Simulation summary

- Ho<sub>5</sub>O<sub>12</sub>Re<sub>2</sub> in C2/m, #12: PBEsol+U max. polar LO freq. 836 cm-1
- Be<sub>3</sub>Ge<sub>3</sub>Mn<sub>4</sub>O<sub>12</sub>Se in P-43n, #218: r²SCAN+U and HSE06 max. polar LO freq. 873 cm-1
- AuKNa<sub>2</sub>O<sub>2</sub> in Pnnm, #58: DFT (r2SCAN) max. polar LO freq. 637 cm-1
- BaO<sub>24</sub>P<sub>6</sub>Sn<sub>4</sub> in R-3, #148: DFT (r2SCAN) max. polar LO freq. 1264 cm-1
- Er₃CuSnS₇ in #173: DFT (r2SCAN) max. polar LO freq. 401 cm-1
- Ba2SrBi2 in Cmc21: r²SCAN and r²SCAN+rVV10 max. polar LO freq. 148 cm-1
- MgTaF6 in C2/m: r²SCAN and HSE06 (remark: has imaginary modes) max. polar LO freq. 669 cm-1
- chalcopyrite MgSiAs2 in I-42d: DFT (r2SCAN) max. polar LO freq. 415 cm-1
- cubic AlF<sub>6</sub>K<sub>2</sub>Li in Fm-3m, #225: DFT (r2SCAN) max. polar LO freq. 653 cm-1
- Cl<sub>4</sub>Nb in C2/m, #12: r²SCAN and r²SCAN+rVV10 max. polar LO freq. 444 cm-1
- CaNiP4O12 in C2/c: r²SCAN+U and HSE06 max. polar LO freq. 1351 cm-1
- Bi<sub>6</sub>Cr<sub>2</sub>O<sub>15</sub> in Ccc2, #37: DFT (r2SCAN) max. polar LO freq. 978 cm-1
- γ-Ni<sub>2</sub>O<sub>4</sub>Si: PBEsol+U max. polar LO freq. 920 cm-1
- Ba2ZrS4 in I4/mmm: r²SCAN and r²SCAN+rVV10 max. polar LO freq. 439 cm-1
- SbPO4 in P21/m: r²SCAN and r²SCAN+rVV10 max. polar LO freq. 1195 cm-1
- La2SeF4 in R-3m: DFT (r2SCAN) max. polar LO freq. 426 cm-1